First-principles data

With DFT-PBEsol, we obtain for TiYH6 (Fm-3m) a density of states within about 0.2 eV of the Fermi energy of 0.630 states/eV per atom, a spin polarization near the Fermi level of 88.51 % and a largest atomic spin magnetic moment of 0.671 μ_B.
Calculations on Zn2MgBa (R3m) (+2% uniaxial strain along [0001], other dimensions held) with DFT-HSE06 yield a density of states within about 0.2 eV of the Fermi energy of 0.579 states/eV per atom, an average electron speed at the Fermi level of 4.961 10⁵ m/s, an energy difference ΔE with respect to the unstrained lattice of 1.423 meV per atom and an applied uniaxial stress (σ > 0 for tension) of 0.780 GPa.
With DFT-r2SCAN, we obtain for VBiBa2N4 (P4mm) (at 16 GPa) a density of states within about 0.2 eV of the Fermi energy of 0.191 states/eV per atom.
Calculations on In3BN2As2 (Cm) with DFT-r2SCAN yield a density of states within about 0.2 eV of the Fermi energy of 0.065 states/eV per atom.